{"compound": "the reaction Ni(CH2CHCH2)2* → Ni(CH2CHCH2)(CH2CCH2)* + H* on Ni-terminated δ-Ni2Si(100) (axes b < a < c) precovered with 2.9 N(CH3)2 per nm²", "system": "1.05 nm² cell", "method": "RPBE//rev-vdW-DF2", "remark": "the layer rearranges into a higher form than its reference, and a lower one may exist; it binds differently on the clean surface", "ΔE_a,app (covered − clean), with gas-phase reference states [eV]": 2.07}
{"compound": "reaction Rh(Me-amd)(CO)2* + H* → Rh(CO)2* + HMe-amd* on Rh(111) precovered with 10.2 H per nm²", "system": "1.57 nm² cell, HMe-amd: N,N'-dimethylacetamidine, Me-amd: N,N'-dimethylacetamidinate", "method": "r2SCAN+rVV10//rev-vdW-DF2", "remark": "the same calculation in rev-vdW-DF2 missed its lab check on clean surfaces' barriers; the barrier may be far too high, as the path may not begin at the reactant's lowest pose; DFT didn't follow the whole path; the slab's lower magnetic state isn't used; the clean surface's cell may differ in width", "ΔE_a,app (covered − clean), with gas-phase reference states [eV]": 0.58}
{"compound": "Si₂H₆* + Cl* → SiH₃SiH₂* + HCl* on Mo₃Si(110) (Si termination, precovered with 8.9 Cl per nm²)", "system": "cell cross-section 1.35 nm^2", "method": "optB88-vdW//rev-vdW-DF2", "remark": "the same calculation in rev-vdW-DF2 missed its lab check on clean surfaces' barriers; the barrier may be too high, as the path starts above the reactants' lowest state; the surface itself rearranges; the layer rearranges into a higher form than its reference, and a lower one may exist; the clean surface was searched harder than the layer; it binds differently on the clean surface", "ΔE_a,app (covered − clean), with gas-phase reference states [eV]": 3.64}
{"compound": "dissociation of adsorbed N₂H₄ into NH₂NH* and H* on Ru(101̄5) bearing 1.2 2,3-dimethyl-1,3-butadiene per nm²", "system": "1.69 nm² cell, dmbd: 2,3-dimethylbutadiene", "method": "RPBE//rev-vdW-DF2", "remark": "the clean surface's cell may differ in width", "ΔE_a,app (covered − clean), with gas-phase reference states [eV]": 0.15}
{"compound": "reaction CH₃CH(CH₃)OH* → CH₃C(CH₃)OH* + H* on Mo(110) with 1.1 toluene per nm² preadsorbed", "system": "cell cross-section 1.75 nm^2", "method": "RPBE//rev-vdW-DF2", "remark": "the clean surface's cell may differ in width", "ΔE_a,app (covered − clean), with gas-phase reference states [eV]": 0.14}
{"compound": "the reaction (CH3)3CNH2* → CH3C(CH2)(CH3)NH2* + H* on Ir(111) precovered with 1.9 (MeCp) per nm²", "system": "1.61 nm² cell", "method": "optB88-vdW//rev-vdW-DF2", "remark": "the same calculation in rev-vdW-DF2 missed its lab check on clean surfaces' barriers; the clean surface's cell may differ in width", "ΔE_a,app (covered − clean), with gas-phase reference states [eV]": 0.45}
{"compound": "reaction Al(CH3)2Cl* → Al(CH3)Cl* + CH3* on Al/Ni-terminated NiAl(110) precovered with 2.4 dmap per nm²", "system": "1.64 nm² cell, dmap: 1-dimethylamino-2-propoxide", "method": "optB88-vdW//rev-vdW-DF2", "remark": "the same calculation in rev-vdW-DF2 missed its lab check on clean surfaces' barriers; the layer has a lower arrangement that the search missed; the barrier may be too high, as the path starts above the reactants' lowest state; the layer rearranges into a higher form than its reference, and a lower one may exist; the clean surface's cell may differ in width", "ΔE_a,app (covered − clean), with gas-phase reference states [eV]": 0.56}
{"compound": "reaction NiCp(NO)* → Ni(cyclo[CCHCHCHCH])(NO)* + H* on Ni/Si-terminated NiSi(111) precovered with 1.9 (Cp) per nm²", "system": "cell cross-section 1.54 nm^2", "method": "RPBE//rev-vdW-DF2", "remark": "the clean surface's cell may differ in width", "ΔE_a,app (covered − clean), with gas-phase reference states [eV]": 0.04}
{"compound": "reaction NiCp(NO)* → Ni(NO)* + (Cp)* on Si-terminated NiSi2(111) precovered with 5.2 I per nm²", "system": "cell cross-section 1.15 nm^2", "method": "optB88-vdW//rev-vdW-DF2", "remark": "the same calculation in rev-vdW-DF2 missed its lab check on clean surfaces' barriers; it binds differently on the clean surface", "ΔE_a,app (covered − clean), with gas-phase reference states [eV]": 1.37}
{"compound": "TiI₄(ads) → TiI₃(ads) + I(ads) on C54 TiSi₂(111) (Si termination, CH₃ precoverage 8.8 nm⁻²)", "system": "cell cross-section 1.36 nm^2", "method": "RPBE//rev-vdW-DF2", "remark": "the surface itself rearranges; the layer rearranges into a higher form than its reference, and a lower one may exist; may include a further rebuilding of the surface; it binds differently on the clean surface; the clean surface's value is doubtful", "ΔE_a,app (covered − clean), with gas-phase reference states [eV]": 2.14}
{"compound": "reaction Al(CH3CH(CH2)CH3)3* → Al(CH3CH(CH2)CH3)2* + CH3CH(CH2)CH3* on Al-terminated RuAl(100) precovered with 1.9 CH3CH(CH2)CH3 per nm²", "system": "cell cross-section 1.61 nm^2", "method": "optB88-vdW//rev-vdW-DF2", "remark": "the same calculation in rev-vdW-DF2 missed its lab check on clean surfaces' barriers; the clean surface was searched harder than the layer", "ΔE_a,app (covered − clean), with gas-phase reference states [eV]": -0.04}
{"compound": "reaction Co(CO)₃(NO)* → Co(CO)₃* + NO* on Si-terminated CoSi₂(111) whose surface already holds 5.4 CH₃ per nm²", "system": "cell cross-section 1.12 nm^2", "method": "rev-vdW-DF2", "remark": "this method missed its lab check on clean surfaces' barriers; the surface itself rearranges; the clean surface's value is doubtful; it binds differently on the clean surface", "ΔE_a,app (covered − clean), with gas-phase reference states [eV]": -0.68}
{"compound": "the reaction Al(CH3)2Cl* → Al(CH3)2* + Cl* on Al-terminated Al3Ti(110) precovered with 3.6 N(CH3)2 per nm²", "system": "1.4 nm² cell", "method": "optB88-vdW//rev-vdW-DF2", "remark": "the same calculation in rev-vdW-DF2 missed its lab check on clean surfaces' barriers; the layer rearranges into a higher form than its reference, and a lower one may exist; it binds differently on the clean surface; the clean surface's value is doubtful", "ΔE_a,app (covered − clean), with gas-phase reference states [eV]": 0.71}
{"compound": "reaction AlH(CH3)2* → AlH(CH3)* + CH3* on Al/Sc-terminated Al3Sc(111) precovered with 2.5 Me-amd per nm²", "system": "2.03 nm² cell, Me-amd: N,N'-dimethylacetamidinate", "method": "r2SCAN+rVV10//rev-vdW-DF2", "remark": "the same calculation in rev-vdW-DF2 missed its lab check on clean surfaces' barriers; the barrier may be too high, as the path starts above the reactants' lowest state; the surface itself rearranges; the layer rearranges into a higher form than its reference, and a lower one may exist; the clean surface's cell may differ in width", "ΔE_a,app (covered − clean), with gas-phase reference states [eV]": 0.50}
{"compound": "reaction SiH2I2* → SiH2I* + I* on Si-terminated tetragonal MoSi2(112) precovered with 3.6 (Cp) per nm²", "system": "cell cross-section 1.65 nm^2", "method": "r2SCAN+rVV10//rev-vdW-DF2", "remark": "the same calculation in rev-vdW-DF2 missed its lab check on clean surfaces' barriers; the layer rearranges into a higher form than its reference, and a lower one may exist; the search may have missed a lower arrangement of the layer; the clean surface's cell may differ in width", "ΔE_a,app (covered − clean), with gas-phase reference states [eV]": 1.05}
{"compound": "Ta(CH₃)₃Cl₂(ads) → Ta(CH₂)(CH₃)₂Cl₂(ads) + H(ads) on Si-terminated TaSi₂(101̄2) at an H precoverage of 13.8 nm⁻²", "system": "cell cross-section 1.53 nm^2", "method": "RPBE//rev-vdW-DF2", "remark": "the surface itself rearranges; it binds differently on the clean surface", "ΔE_a,app (covered − clean), with gas-phase reference states [eV]": 1.22}